Relaxed structures from a DFT study of interstitial Si in B4C (Cm)

They can include metastable forms and reference structures, such as a clean host or a free molecule. Learned potentials proposed many of the starting structures, and made any amorphous part.

A periodic cell (B96C24Si), relaxed in r2SCAN with forces of up to 0.42 eV/Å left:
121
Lattice="-4.8622 0 8.8409 -8.7521 -5.594 -0.0004 8.7521 -5.594 0.0004" pbc="T T T"
B 0.913 -9.755 0.465
B 0.846 -7.004 0.524
B -3.493 -6.94 0.516
B 5.245 -6.942 0.511
B -3.473 -4.233 0.488
B 5.265 -4.227 0.51
B 0.847 -4.149 0.533
B 0.897 -1.465 0.481
B -0.532 -10.27 1.338
B -1.975 -9.289 1.333
B -1.991 -7.481 1.345
B -6.341 -6.527 1.309
B 2.362 -6.47 1.342
B -6.329 -4.712 1.277
B -2.002 -3.694 1.322
B -1.996 -1.9 1.325
B -4.925 -7.489 1.406
B 3.788 -7.474 1.408
B -0.591 -6.479 1.429
B -0.594 -4.663 1.432
B 2.355 -4.665 1.356
B -4.939 -3.709 1.373
B 3.809 -3.696 1.413
B -0.546 -0.929 1.354
B 1.008 -9.753 2.186
B 5.303 -6.972 2.248
B -3.463 -4.225 2.226
B 0.97 -1.464 2.237
B -3.433 -6.967 2.264
B 0.923 -6.994 2.267
B 5.324 -4.216 2.253
B 0.895 -4.117 2.313
B -8.61 -5.588 2.648
B -6.876 -5.604 2.716
B -2.601 -2.833 2.731
B -2.552 -8.387 2.782
B 1.79 -5.563 2.793
B -4.345 -8.389 2.885
B 0.001 -5.565 2.897
B -4.383 -2.802 2.857
C 1.056 -8.403 3.064
C -3.314 -5.591 3.082
C 5.377 -5.591 3.062
C 0.968 -2.765 3.187
B -0.287 -8.37 3.546
B 4.042 -5.586 3.545
B -4.65 -5.566 3.571
C -1.801 -2.88 4.027
C -1.618 -8.369 4.092
C -5.992 -5.582 4.074
C 2.728 -5.574 4.096
B -0.302 -2.598 4.065
Si -9.357 -5.596 4.304
B -6.776 -8.374 4.411
C -5.064 -8.386 4.379
B 1.912 -8.38 4.407
B -2.445 -5.598 4.408
C -0.709 -5.572 4.385
C -5.103 -2.788 4.369
B 6.139 -5.56 4.458
B -1.541 -6.997 4.939
B 2.789 -6.944 4.93
B -5.965 -4.215 4.934
B -1.617 -4.161 4.921
B -1.931 -1.587 4.877
B -1.651 -9.679 5.015
B -5.857 -6.949 4.952
B 2.823 -4.219 4.951
C -9.129 -7.181 5.265
B -0.062 -4.643 5.749
B -4.451 -3.695 5.744
B -4.427 -9.288 5.772
B -4.343 -7.519 5.754
B 1.367 -7.443 5.847
B -0.048 -6.451 5.755
B -4.479 -1.897 5.757
B -3.071 -10.267 5.875
B -2.975 -6.5 5.85
B -3.03 -4.693 5.853
B -8.833 -4.513 5.929
B 1.411 -3.675 5.874
B -7.387 -3.622 5.898
B -3.127 -0.854 5.867
B -7.156 -7.458 5.992
B -8.367 -6.209 6.13
B -1.421 -1.453 6.626
B -1.542 -9.697 6.746
B -5.667 -6.958 6.707
B -1.471 -6.979 6.685
B 2.873 -6.961 6.681
B -5.873 -4.22 6.684
B -1.514 -4.157 6.684
B 2.907 -4.214 6.696
B -4.911 -8.398 7.21
B -0.612 -5.557 7.203
B -4.999 -2.798 7.196
B -11.176 -5.596 7.308
B -2.422 -5.577 7.329
B -9.442 -5.484 7.332
B -6.777 -2.774 7.331
B -6.694 -8.397 7.367
C -1.361 -8.323 7.529
C -5.757 -5.599 7.492
C 3.032 -5.593 7.491
C -1.346 -2.771 7.507
B -7.231 -5.783 7.585
B -2.681 -8.321 8.03
B 1.69 -5.593 7.981
B -2.693 -2.828 7.98
C -4.013 -8.373 8.509
C -8.409 -5.588 8.513
C 0.349 -5.579 8.483
C -4.034 -2.816 8.465
B -9.214 -8.383 8.827
C -7.472 -8.375 8.823
B -0.473 -8.375 8.825
C -11.862 -5.63 8.778
B -4.933 -5.57 8.836
C -3.162 -5.577 8.818
C -7.505 -2.788 8.799
B -4.837 -0.015 8.786

A periodic cell (B252C63Si, charge +1, net moment 1 μB), relaxed in r2SCAN with forces of up to 0.19 eV/Å left:
316
Lattice="1.4589 0 13.2618 -10.6971 -8.391 -4.4211 10.6971 -8.391 4.4211" pbc="T T T"
B -8.279 -9.319 -3.121
B -8.268 -7.503 -3.138
B -5.368 -9.765 -2.151
B -5.373 -7.02 -2.158
B -8.818 -8.404 -1.709
B -4.494 -11.187 -1.631
B -4.502 -5.601 -1.641
B -6.285 -11.186 -1.523
B -6.302 -5.601 -1.53
C -5.245 -8.392 -1.326
B -2.208 -11.183 -0.845
B -6.585 -8.377 -0.847
B -2.213 -5.6 -0.846
C -3.558 -5.606 -0.357
C -3.547 -11.192 -0.34
C -7.933 -8.385 -0.35
C -2.636 -13.985 -0.023
B 0.002 -11.184 0.004
B -4.372 -8.396 -0.006
C -2.64 -8.393 -0.03
B -0.004 -5.589 0.007
C -2.654 -2.807 -0.046
B 0.919 -15.343 0.455
B -3.494 -12.551 0.525
B 0.876 -12.622 0.524
B -7.837 -9.752 0.515
B -3.492 -9.83 0.519
B 0.872 -9.749 0.528
B -7.895 -7.024 0.527
B -3.504 -6.96 0.515
B 0.868 -7.023 0.532
B -3.523 -4.245 0.494
B 0.861 -4.152 0.541
B 0.909 -1.462 0.47
B -0.53 -15.863 1.33
B -1.975 -14.891 1.327
B -1.985 -13.088 1.345
B 2.384 -12.09 1.344
B -6.327 -10.301 1.335
B 2.382 -10.287 1.346
B -1.987 -9.29 1.34
B -1.994 -7.49 1.337
B -6.374 -6.498 1.339
B -2.012 -3.715 1.313
B -1.993 -1.914 1.319
B -0.54 -0.939 1.337
B -0.568 -12.097 1.433
B -0.569 -10.279 1.435
B -4.928 -9.305 1.427
B -4.948 -7.489 1.425
B -0.576 -6.499 1.434
B 2.375 -6.479 1.354
B -0.586 -4.683 1.435
B 2.361 -4.67 1.367
B 1.01 -15.348 2.185
B -3.47 -4.244 2.229
B 0.978 -1.47 2.224
B -3.419 -12.568 2.275
B 0.944 -12.61 2.274
B 5.319 -12.569 2.263
B -7.71 -9.758 2.295
B -3.419 -9.816 2.268
B 0.947 -9.762 2.275
B 5.32 -9.814 2.27
B -7.803 -7.005 2.282
B -3.434 -6.976 2.264
B 0.938 -7.006 2.278
B 5.322 -6.969 2.276
B 5.324 -4.218 2.276
B 0.899 -4.135 2.311
B -2.605 -2.851 2.72
B -2.545 -13.994 2.789
B 1.822 -11.187 2.791
B -2.552 -8.392 2.784
B 6.2 -8.39 2.791
B 1.802 -5.575 2.798
B 0.026 -11.188 2.906
B -4.347 -8.396 2.896
B 4.4 -8.392 2.907
B 0.007 -5.582 2.904
C 1.064 -14.008 3.08
C -3.285 -11.191 3.093
C 5.442 -11.192 3.078
C -7.671 -8.39 3.106
C 1.077 -8.387 3.098
C -3.309 -5.603 3.082
C 5.453 -5.594 3.102
C 0.961 -2.782 3.168
B -0.278 -13.976 3.564
B -4.621 -11.193 3.579
B 4.104 -11.185 3.567
B -9.004 -8.383 3.625
B -0.267 -8.384 3.567
B 8.496 -8.396 3.567
B -4.646 -5.592 3.564
B 4.105 -5.597 3.567
C -1.814 -2.906 4.021
B -0.315 -2.622 4.024
C -1.615 -13.982 4.102
C -5.958 -11.197 4.088
C 2.769 -11.183 4.081
C -1.604 -8.394 4.076
C 7.155 -8.393 4.074
C -5.98 -5.589 4.08
C 2.769 -5.592 4.08
B 1.931 -13.981 4.418
C 3.666 -13.989 4.388
B -2.428 -11.184 4.421
C -0.693 -11.186 4.401
B 6.309 -11.194 4.397
B -6.795 -8.387 4.423
C -5.067 -8.392 4.387
B 1.944 -8.385 4.418
C 3.678 -8.388 4.397
B -2.45 -5.62 4.412
C -0.713 -5.601 4.389
B 6.327 -5.595 4.42
B 1.974 -2.801 4.395
C 3.69 -2.798 4.386
B 2.815 -12.542 4.937
B -5.923 -9.83 4.939
B 2.813 -9.822 4.943
B 7.189 -9.759 4.928
B -1.556 -9.748 4.942
B -5.925 -6.952 4.939
B -1.56 -7.038 4.94
B 2.821 -6.951 4.943
B 7.201 -7.035 4.94
B -1.605 -4.193 4.923
B 2.836 -4.239 4.944
B -1.553 -12.609 4.955
C -0.362 -1.635 5.242
B 4.319 -13.086 5.748
B -0.059 -4.679 5.748
B -0.047 -12.076 5.775
B 5.729 -12.106 5.818
B -2.999 -10.274 5.85
B -0.048 -10.28 5.766
B 5.736 -10.284 5.829
B -7.367 -9.304 5.846
B -4.418 -9.291 5.754
B 4.322 -9.29 5.759
B -7.368 -7.48 5.848
B -4.419 -7.497 5.756
B 1.373 -7.474 5.849
B 4.329 -7.489 5.766
B -0.051 -6.487 5.753
B 4.348 -3.709 5.761
B -0.055 -15.715 5.946
B 1.389 -14.825 5.906
B 1.383 -13.047 5.857
B -3.003 -12.09 5.86
B 1.372 -9.292 5.851
B -3.003 -6.517 5.853
B 5.757 -6.505 5.851
B -3.023 -4.708 5.863
B 5.765 -4.691 5.854
B 1.41 -3.72 5.864
B 1.52 -1.924 5.924
B 0.325 -0.636 6.091
B -1.489 -12.589 6.704
B 2.902 -12.547 6.691
B -5.848 -9.817 6.684
B -1.484 -9.756 6.692
B 2.886 -9.808 6.691
B 7.253 -9.783 6.669
B -5.848 -6.972 6.683
B -1.48 -7.018 6.689
B 2.891 -6.967 6.693
B 7.277 -7.022 6.686
B -1.504 -4.182 6.686
B 2.916 -4.232 6.698
B 10.844 -8.392 7.053
B 3.775 -13.975 7.209
B -0.609 -11.174 7.216
B -4.974 -8.395 7.2
B 3.756 -8.389 7.211
B -0.611 -5.588 7.203
B 3.812 -2.814 7.215
B 1.988 -13.956 7.34
B -2.406 -11.175 7.325
B 6.315 -11.2 7.286
B -6.762 -8.398 7.3
B 1.963 -8.387 7.322
B -2.408 -5.604 7.322
B 6.353 -5.601 7.329
B 2.016 -2.817 7.353
C -5.719 -11.183 7.519
C 3.019 -11.179 7.518
C -1.347 -8.385 7.517
C 7.339 -8.399 7.503
C -5.714 -5.601 7.507
C 3.028 -5.598 7.524
C -1.354 -2.793 7.515
C -1.39 -13.928 7.576
B 1.676 -11.175 7.995
B -2.69 -8.391 7.99
B 5.995 -8.395 7.969
B 1.681 -5.605 7.994
C 0.339 -11.178 8.505
C -4.029 -8.395 8.492
C 4.682 -8.388 8.521
C 0.339 -5.593 8.491
Si 10.108 -8.396 8.719
C 1.25 -13.963 8.824
B -4.851 -11.19 8.839
C -3.122 -11.187 8.816
B 3.88 -11.185 8.843
C 5.61 -11.189 8.808
B -9.203 -8.401 8.774
C -7.473 -8.405 8.769
B -0.484 -8.387 8.84
C 1.248 -8.386 8.817
B -4.848 -5.597 8.826
C -3.12 -5.598 8.811
B 3.889 -5.595 8.848
C 5.622 -5.6 8.826
B -0.477 -2.8 8.839
C 1.261 -2.8 8.82
B -0.485 -13.959 8.863
B 8.092 -8.362 8.905
B 8.723 -10.035 9.318
B 0.399 -15.387 9.387
B -3.995 -12.624 9.375
B 4.755 -12.622 9.363
B 0.387 -12.53 9.375
B -3.977 -9.753 9.36
B 0.389 -9.819 9.367
B 4.742 -9.752 9.372
B -3.976 -7.033 9.353
B 0.386 -6.952 9.364
B 4.746 -7.029 9.38
B -3.985 -4.164 9.361
B 0.392 -4.239 9.359
B 4.767 -4.162 9.371
B 0.392 -1.367 9.381
B 9.042 -6.89 9.458
B 1.907 -14.869 10.189
B 1.895 -13.072 10.186
B -2.477 -12.087 10.187
B 6.26 -12.095 10.186
B -2.473 -10.287 10.184
B 6.228 -10.299 10.205
B 1.894 -9.285 10.188
B 1.892 -7.485 10.187
B -5.414 -6.508 10.246
B -2.475 -6.496 10.179
B 6.233 -6.482 10.218
B -2.478 -4.697 10.179
B 6.268 -4.692 10.2
B 1.896 -3.7 10.182
B 1.902 -1.902 10.188
B -1.053 -14.88 10.283
B -1.052 -13.064 10.29
B 3.313 -12.095 10.276
B -5.411 -10.286 10.261
B 3.306 -10.282 10.281
B -1.054 -9.297 10.273
B 7.585 -9.251 10.332
B -1.056 -7.481 10.272
B 7.622 -7.464 10.338
B 3.306 -6.494 10.282
B 3.315 -4.681 10.275
B -1.054 -3.711 10.264
B -1.058 -1.895 10.27
B 0.465 -15.394 11.116
B 0.464 -12.55 11.123
B 4.828 -12.614 11.112
B 9.29 -9.862 11.07
B 0.461 -9.807 11.115
B 4.813 -9.768 11.127
B 0.457 -6.965 11.114
B 4.81 -7.01 11.131
B 0.46 -4.225 11.109
B 4.829 -4.166 11.119
B 0.459 -1.383 11.11
B 9.171 -6.909 11.202
B 1.342 -13.971 11.63
B 5.696 -11.195 11.639
B 1.334 -8.385 11.634
B 5.685 -5.587 11.65
B 1.333 -2.806 11.625
B -0.462 -8.388 11.742
B -0.466 -2.804 11.735
B -0.454 -13.978 11.754
B 3.902 -11.193 11.751
B 8.28 -8.382 11.778
B 10.059 -8.298 11.753
B 3.896 -5.583 11.758
C 0.594 -11.178 11.945
C 4.954 -8.391 11.949
C 0.589 -5.592 11.941
B 3.641 -13.967 12.394
B 7.997 -11.209 12.427
B 3.613 -8.383 12.432
B 3.632 -2.822 12.403
B 7.967 -5.542 12.473
C 2.304 -13.963 12.898
C 6.658 -11.19 12.921
C 2.275 -8.386 12.93
C 6.625 -5.597 12.938
C 2.291 -2.825 12.894
C 11.045 -8.373 12.989
C 3.19 -11.188 13.242
B 5.826 -8.393 13.267
C 7.569 -8.408 13.251
C 3.182 -5.585 13.251
B 6.702 -9.829 13.788
B 6.701 -6.956 13.792
B 8.218 -9.293 14.608
B 8.219 -7.487 14.611
B 5.265 -13.083 14.683
B 5.261 -9.298 14.698
B 5.257 -7.479 14.7
B 5.261 -3.702 14.7
C 11.291 -8.39 16.328

A periodic cell (B96C24Si, charge +1, net moment 1 μB), relaxed in HSE06 with forces of up to 0.42 eV/Å left:
121
Lattice="-4.8622 0 8.8409 -8.7521 -5.594 -0.0004 8.7521 -5.594 0.0004" pbc="T T T"
B 0.001 -5.576 0.006
B 0.91 -9.749 0.449
B -3.494 -6.956 0.532
B 0.861 -7.013 0.527
B 5.245 -6.937 0.512
B -3.505 -4.203 0.512
B 5.259 -4.231 0.512
B 0.862 -4.144 0.536
B 0.907 -1.46 0.467
B -0.531 -10.266 1.319
B -1.979 -9.291 1.323
B -1.989 -7.488 1.34
B -6.338 -6.52 1.299
B 2.366 -6.474 1.345
B -6.334 -4.703 1.267
B -2.007 -3.693 1.319
B -1.995 -1.9 1.318
B -0.541 -0.929 1.332
B -4.926 -7.49 1.412
B 3.792 -7.466 1.417
B -0.578 -6.485 1.429
B -0.584 -4.67 1.429
B 2.358 -4.668 1.358
B -4.951 -3.693 1.389
B 3.81 -3.699 1.421
B 1.008 -9.745 2.172
B -3.468 -4.225 2.234
B 0.978 -1.465 2.215
B -3.429 -6.97 2.269
B 0.929 -7 2.271
B 5.31 -6.968 2.252
B 5.329 -4.217 2.256
B 0.899 -4.126 2.304
B -8.596 -5.589 2.61
B -6.873 -5.597 2.702
B -2.605 -2.833 2.725
B -2.547 -8.391 2.781
B 1.791 -5.569 2.792
B -4.341 -8.389 2.889
B 0.002 -5.574 2.899
B -4.381 -2.799 2.866
C 1.064 -8.407 3.066
C -3.316 -5.592 3.08
C 5.402 -5.589 3.075
C 0.965 -2.774 3.156
B -0.28 -8.37 3.549
B 4.052 -5.591 3.53
B -4.657 -5.571 3.561
C -1.797 -2.896 4.015
B -0.304 -2.616 4.018
C -1.617 -8.38 4.092
C -6.003 -5.58 4.065
C 2.738 -5.582 4.085
Si -9.331 -5.593 4.271
B -6.779 -8.389 4.38
C -5.071 -8.387 4.379
B 1.923 -8.379 4.406
B -2.456 -5.603 4.41
C -0.723 -5.586 4.386
C -5.101 -2.792 4.375
B 6.157 -5.56 4.471
B -1.561 -7.008 4.941
B -5.903 -6.948 4.923
B 2.8 -6.946 4.929
B -5.962 -4.218 4.934
B -1.61 -4.178 4.92
B 2.819 -4.227 4.939
B -1.942 -1.634 4.884
B -1.65 -9.678 5.022
C -9.082 -7.227 5.249
B -0.071 -4.67 5.74
B -4.45 -3.697 5.748
B -4.451 -9.278 5.774
B -4.408 -7.493 5.752
B 1.37 -7.445 5.844
B -0.062 -6.468 5.753
B -4.468 -1.903 5.759
B -3.061 -10.257 5.896
B -7.254 -7.517 5.898
B -3.003 -6.493 5.857
B -3.027 -4.69 5.857
B -8.81 -4.512 5.93
B 1.394 -3.708 5.855
B -7.371 -3.624 5.894
B -3.103 -0.857 5.885
B -8.419 -6.195 6.064
B -1.398 -1.461 6.63
B -1.487 -6.985 6.686
B 2.881 -6.956 6.678
B -5.795 -6.944 6.704
B -5.873 -4.202 6.689
B -1.506 -4.164 6.682
B 2.888 -4.214 6.686
B -1.523 -9.696 6.755
B -4.975 -8.383 7.208
B -0.614 -5.567 7.202
B -4.993 -2.792 7.198
B -6.755 -8.398 7.345
B -11.148 -5.586 7.32
B -2.417 -5.577 7.332
B -9.39 -5.487 7.307
B -6.776 -2.763 7.33
C -1.369 -8.327 7.538
C -5.726 -5.579 7.518
C 3.033 -5.588 7.482
C -1.333 -2.775 7.504
B -2.705 -8.313 8.014
B -7.057 -5.574 8.038
B 1.692 -5.593 7.979
B -2.685 -2.831 7.975
C -4.044 -8.363 8.487
C -8.409 -5.581 8.541
C 0.347 -5.579 8.481
C -4.026 -2.817 8.463
B -9.219 -8.389 8.833
C -7.496 -8.384 8.816
B -0.485 -8.363 8.833
C -11.852 -5.624 8.774
C -3.141 -5.577 8.827
C -7.515 -2.778 8.802
B -4.827 -0.011 8.77

A periodic cell (B96C24Si, charge -4), relaxed in HSE06 with forces of up to 0.10 eV/Å left:
121
Lattice="-4.8622 0 8.8409 -8.7521 -5.594 -0.0004 8.7521 -5.594 0.0004" pbc="T T T"
B 4.381 -8.38 0
B 0.889 -9.723 0.496
B 0.851 -7.011 0.51
B -3.501 -6.937 0.527
B 5.244 -6.946 0.517
B -3.491 -4.241 0.526
B 5.253 -4.218 0.512
B 0.889 -4.129 0.478
B 0.892 -1.456 0.471
B -0.547 -10.255 1.349
B -1.989 -9.279 1.334
B -1.998 -7.489 1.335
B -6.356 -6.501 1.318
B -6.354 -4.678 1.317
B 2.352 -4.691 1.341
B -1.998 -3.687 1.327
B -1.994 -1.896 1.323
B -0.545 -0.92 1.34
B -4.939 -7.491 1.411
B 3.797 -7.469 1.423
B -0.59 -6.487 1.416
B 2.343 -6.496 1.35
B -0.575 -4.663 1.402
B -4.936 -3.687 1.413
B 3.799 -3.707 1.416
B 0.977 -9.72 2.231
B 0.975 -1.462 2.219
B -3.438 -6.975 2.261
B 0.888 -7.041 2.29
B 5.321 -6.96 2.259
B -3.444 -4.205 2.255
B 5.326 -4.214 2.256
B 0.904 -4.139 2.274
B -8.634 -5.591 2.633
B -6.902 -5.594 2.721
B -2.539 -8.376 2.78
B 1.784 -5.591 2.777
B -2.556 -2.809 2.757
B -4.341 -8.399 2.88
B -0.003 -5.584 2.88
B -4.347 -2.785 2.882
C 0.989 -8.397 3.14
C -3.324 -5.589 3.094
C 5.436 -5.588 3.083
C 0.998 -2.796 3.133
B -4.667 -5.584 3.571
B 4.109 -5.584 3.576
B -0.215 -8.781 4.031
C -1.711 -2.828 4.048
B -0.227 -2.485 4.014
C -1.688 -8.381 4.093
C -6.011 -5.592 4.074
C 2.766 -5.593 4.058
Si -9.32 -5.596 4.327
C -5.062 -8.409 4.377
B 1.978 -8.348 4.377
B -2.444 -5.595 4.422
C -0.722 -5.59 4.378
C -5.068 -2.784 4.38
B 2.001 -2.845 4.359
B 6.267 -5.578 4.461
B -5.92 -6.984 4.932
B -1.565 -7.034 4.923
B 2.858 -6.938 4.93
B 2.848 -4.257 4.936
B -5.951 -4.205 4.937
B -1.59 -4.152 4.92
B -1.844 -9.667 5.019
B -1.889 -1.562 4.971
C -8.844 -7.157 5.279
B -8.829 -4.222 5.533
B -0.057 -6.474 5.737
B -0.073 -4.686 5.735
B -4.442 -9.337 5.8
B -7.345 -7.581 5.828
B -4.412 -7.527 5.755
B 1.421 -7.4 5.829
B 1.41 -3.767 5.823
B -4.456 -3.716 5.77
B -4.433 -1.941 5.78
B -2.995 -6.505 5.856
B -3.011 -4.689 5.86
B -7.355 -3.554 5.865
B -3.096 -10.352 5.983
B -8.376 -5.808 6.153
B -3.007 -1.112 6.168
B -9.947 -7.088 6.594
B -1.477 -9.742 6.701
B -5.817 -6.963 6.677
B -1.483 -6.999 6.685
B 2.904 -6.957 6.685
B -5.875 -4.228 6.689
B 2.872 -4.23 6.684
B -1.499 -4.144 6.697
B -4.998 -8.391 7.199
B -0.618 -5.574 7.191
B -5.017 -2.813 7.227
B -6.788 -8.401 7.312
B -2.414 -5.578 7.326
B -6.78 -2.769 7.323
B -11.194 -5.583 7.409
B -9.53 -5.617 7.422
C -1.347 -8.35 7.535
B -7.352 -5.667 7.499
C -5.812 -5.607 7.486
C 3.039 -5.592 7.505
C -1.331 -2.778 7.503
B -2.779 -2.344 7.616
B -2.709 -8.426 7.914
B 1.691 -5.597 7.978
C -3.986 -2.787 8.432
C -4.034 -8.37 8.471
C 0.347 -5.584 8.48
C -8.434 -5.578 8.578
B -4.833 -11.177 8.807
C -7.518 -8.379 8.811
C -11.883 -5.562 8.836
B -4.941 -5.579 8.811
C -3.158 -5.583 8.81
C -7.515 -2.79 8.81
B -0.509 -2.797 8.827

A periodic cell (B96C24Si, charge -3, net moment 1 μB), relaxed in HSE06 with forces of up to 0.12 eV/Å left:
121
Lattice="-4.8622 0 8.8409 -8.7521 -5.594 -0.0004 8.7521 -5.594 0.0004" pbc="T T T"
B 0.891 -9.734 0.489
B 0.848 -7.003 0.508
B -3.503 -6.927 0.521
B 5.241 -6.939 0.516
B -3.493 -4.227 0.52
B 5.262 -4.215 0.511
B 0.868 -4.139 0.497
B 0.894 -1.452 0.475
B -1.984 -9.277 1.337
B -1.997 -7.482 1.339
B -6.352 -6.506 1.307
B 2.35 -6.481 1.338
B -6.348 -4.686 1.3
B 2.353 -4.681 1.336
B -2.006 -3.684 1.327
B -2 -1.892 1.326
B -0.543 -10.259 1.354
B -4.935 -7.488 1.405
B 3.792 -7.464 1.418
B -0.589 -6.482 1.421
B -0.584 -4.663 1.413
B -4.942 -3.684 1.403
B 3.804 -3.701 1.41
B -0.545 -0.92 1.353
B 0.989 -9.737 2.213
B -3.458 -4.203 2.249
B 0.978 -1.464 2.224
B -3.439 -6.968 2.261
B 0.911 -7.014 2.269
B 5.311 -6.956 2.258
B 5.325 -4.213 2.258
B 0.909 -4.136 2.279
B -8.618 -5.585 2.653
B -6.887 -5.598 2.716
B -2.578 -2.81 2.748
B -2.551 -8.378 2.785
B 1.792 -5.581 2.777
B -4.345 -8.394 2.879
B 0.002 -5.576 2.884
B -4.366 -2.783 2.88
C 1.026 -8.389 3.098
C -3.323 -5.585 3.088
C 5.422 -5.583 3.083
C 1.005 -2.797 3.136
B -4.661 -5.574 3.576
B 4.095 -5.582 3.578
B -0.263 -8.572 3.775
C -1.732 -2.844 4.024
B -0.235 -2.537 4.011
C -1.666 -8.367 4.104
C -6.005 -5.588 4.076
C 2.754 -5.594 4.07
C -5.063 -8.403 4.372
B 1.937 -8.366 4.404
Si -9.303 -5.638 4.354
B -2.445 -5.586 4.415
C -0.716 -5.579 4.38
C -5.087 -2.783 4.388
B 2.002 -2.827 4.368
B 6.242 -5.59 4.47
B -5.902 -6.973 4.94
B -1.557 -7.007 4.933
B 2.825 -6.946 4.936
B -5.969 -4.21 4.94
B 2.846 -4.246 4.938
B -1.599 -4.147 4.911
B -1.892 -1.579 4.942
B -1.699 -9.687 5.026
C -8.925 -7.236 5.247
B -0.058 -6.46 5.746
B -0.067 -4.67 5.735
B -4.424 -9.316 5.774
B -4.381 -7.526 5.752
B 1.39 -7.42 5.84
B -8.828 -4.454 5.844
B -4.466 -3.706 5.763
B 1.417 -3.738 5.836
B -4.442 -1.917 5.791
B -3.067 -10.302 5.93
B -7.285 -7.532 5.884
B -2.988 -6.496 5.852
B -3.019 -4.681 5.853
B -7.401 -3.584 5.884
B -3.026 -0.995 6.023
B -8.357 -6.07 6.178
B -10.011 -7.081 6.582
B -1.561 -9.711 6.741
B -5.748 -6.97 6.682
B -1.483 -6.981 6.685
B 2.888 -6.96 6.688
B -5.888 -4.228 6.689
B 2.894 -4.226 6.682
B -1.502 -4.141 6.683
B -4.957 -8.398 7.195
B -0.62 -5.56 7.194
B -5.022 -2.808 7.22
B -6.744 -8.401 7.324
B -2.419 -5.567 7.322
B -6.789 -2.772 7.327
B -9.486 -5.564 7.366
B -11.204 -5.546 7.365
C -1.361 -8.319 7.536
B -7.335 -5.755 7.537
C -5.813 -5.616 7.486
C 3.035 -5.59 7.502
C -1.322 -2.772 7.499
B -2.754 -2.528 7.726
B -2.704 -8.393 7.966
B 1.687 -5.59 7.974
C -4.033 -8.372 8.489
C 0.345 -5.577 8.48
C -4.011 -2.803 8.45
C -8.438 -5.559 8.562
B -9.238 -8.384 8.824
C -7.495 -8.373 8.815
B -0.483 -8.371 8.837
B -13.59 -5.591 8.803
C -11.883 -5.574 8.809
B -4.95 -5.576 8.816
C -3.164 -5.575 8.806
C -7.518 -2.785 8.81

A periodic cell (B96C24Si, charge +1, net moment 1 μB), relaxed in DD-RSH-CAM with forces of up to 0.31 eV/Å left:
121
Lattice="-4.8622 0 8.8409 -8.7521 -5.594 -0.0004 8.7521 -5.594 0.0004" pbc="T T T"
B 0.002 -5.576 0.004
B 0.91 -9.747 0.449
B -3.494 -6.954 0.531
B 0.861 -7.015 0.527
B 5.245 -6.935 0.512
B -3.505 -4.204 0.512
B 5.259 -4.233 0.511
B 0.862 -4.142 0.536
B 0.907 -1.461 0.467
B -0.532 -10.265 1.317
B -1.978 -9.292 1.323
B -1.989 -7.488 1.34
B -6.338 -6.52 1.3
B 2.366 -6.474 1.346
B -6.333 -4.703 1.267
B -2.007 -3.694 1.319
B -1.995 -1.9 1.318
B -0.542 -0.929 1.331
B -4.927 -7.489 1.411
B 3.791 -7.465 1.416
B -0.579 -6.486 1.429
B -0.585 -4.669 1.429
B 2.358 -4.668 1.359
B -4.952 -3.693 1.388
B 3.809 -3.699 1.421
B 1.008 -9.744 2.173
B -3.467 -4.226 2.235
B 0.978 -1.466 2.216
B -3.429 -6.969 2.269
B 0.929 -7.002 2.272
B 5.311 -6.967 2.253
B 5.33 -4.218 2.257
B 0.898 -4.125 2.305
B -8.596 -5.589 2.609
B -6.874 -5.597 2.703
B -2.604 -2.834 2.727
B -2.547 -8.39 2.783
B 1.791 -5.569 2.794
B -4.342 -8.389 2.891
B 0 -5.574 2.901
B -4.382 -2.799 2.868
C 1.065 -8.407 3.066
C -3.314 -5.592 3.08
C 5.402 -5.589 3.075
C 0.966 -2.774 3.156
B 4.051 -5.591 3.529
B -0.28 -8.372 3.55
B -4.656 -5.571 3.562
C -1.796 -2.896 4.014
B -0.304 -2.615 4.018
C -1.617 -8.379 4.091
C -6.003 -5.58 4.064
C 2.737 -5.581 4.084
Si -9.333 -5.595 4.274
B -6.78 -8.389 4.379
C -5.072 -8.387 4.378
B 1.924 -8.379 4.405
B -2.456 -5.603 4.409
C -0.723 -5.586 4.385
C -5.1 -2.792 4.373
B 6.156 -5.56 4.47
B -1.562 -7.009 4.94
B -5.903 -6.946 4.923
B 2.8 -6.944 4.928
B -5.963 -4.219 4.934
B -1.611 -4.177 4.92
B 2.818 -4.228 4.938
B -1.944 -1.635 4.884
B -1.651 -9.677 5.021
C -0.328 -1.636 5.249
B -0.071 -4.669 5.739
B -4.45 -3.698 5.748
B -4.451 -9.278 5.774
B -4.407 -7.493 5.752
B 1.37 -7.444 5.844
B -0.062 -6.468 5.753
B -4.468 -1.904 5.758
B -3.063 -10.256 5.897
B -7.254 -7.517 5.898
B -3.004 -6.493 5.857
B -3.028 -4.689 5.857
B -8.809 -4.511 5.931
B 1.393 -3.709 5.855
B -7.372 -3.624 5.893
B -3.105 -0.856 5.886
B -8.419 -6.197 6.063
B -1.397 -1.463 6.629
B -1.487 -6.986 6.687
B 2.882 -6.954 6.678
B -5.794 -6.943 6.705
B -5.873 -4.204 6.69
B -1.506 -4.162 6.683
B 2.889 -4.215 6.687
B -1.523 -9.694 6.756
B -4.974 -8.383 7.209
B -0.614 -5.567 7.204
B -4.992 -2.792 7.199
B -6.755 -8.398 7.347
B -11.149 -5.586 7.323
B -2.418 -5.577 7.335
B -9.39 -5.487 7.309
B -6.776 -2.763 7.332
C -1.368 -8.327 7.538
C -5.725 -5.579 7.518
C 3.035 -5.588 7.482
C -1.331 -2.774 7.504
B -2.704 -8.312 8.014
B -7.058 -5.574 8.037
B 1.693 -5.592 7.98
B -2.684 -2.831 7.974
C -4.043 -8.363 8.486
C -8.409 -5.58 8.541
C 0.347 -5.579 8.481
C -4.026 -2.817 8.462
B -9.219 -8.39 8.831
C -7.495 -8.384 8.816
B -0.484 -8.363 8.831
C -11.851 -5.624 8.773
C -3.14 -5.577 8.827
C -7.515 -2.778 8.801
B -4.826 -0.011 8.769
